Simulation summary

Q: What does r2SCAN give for AlGaInBAs4 (I-4, tetragonal)?
A: The calculated energy gap is 1.30 eV.

Task: estimate the PBEsol+SOC result for intermetallic IrRh3 (Cmmm, orthorhombic).
Answer: calculated energy gap 0.00 eV

Q: What does SCAN+rVV10 give for wurtzite BeTe (-1.2% (0001) biaxial strain)?
A: The calculated energy gap is 2.29 eV.
Experimentally, unstrained BeTe (zinc blende, F-43m) has a band gap of 2.8 eV (300 K, indirect, optical reflection).

Task: estimate the DD-r²SCANH result for Ag2BeSiS4 (I-42m, tetragonal).
Answer: calculated energy gap 3.16 eV

Task: estimate the revM11 result for Al3NAs2 (I-4m2, tetragonal) (+3% (001) biaxial strain).
Answer: calculated energy gap 6.07 eV

Q: What does DD-RSH-CAM give for SrMg2SbBi (P3m1) (on the lattice of BaMg2SbBi)?
A: The calculated energy gap is 1.27 eV.

Task: estimate the HSE06 result for ordered GaP0.625Sb0.375 (Pm, monoclinic).
Answer: calculated energy gap 0.56 eV

Q: What does HSE06 give for InYAgNaI6 (R3, rhombohedral) (+2% (0001) biaxial strain)?
A: The calculated energy gap is 3.25 eV.

Task: estimate the PBEsol result for SrPbCdO2ICl (Cm) (on the lattice of CaPbCdO2ICl).
Answer: calculated energy gap 2.84 eV

Task: estimate the QSGW result for ordered BeTe0.75Se0.25 (Amm2, orthorhombic).
Answer: calculated energy gap 3.03 eV

Task: estimate the HSE06 result for ordered Ge0.5Si3.5C (R3m, rhombohedral) (-3% (0001) biaxial strain).
Answer: calculated energy gap 0.00 eV

Q: What does HISS give for intermetallic WPt2Cu (Cmmm, orthorhombic)?
A: The calculated energy gap is 0.00 eV.